Calculated properties

According to PBE0, MgAg2SnSe4 (C2) has a computed band gap of 2.0 eV.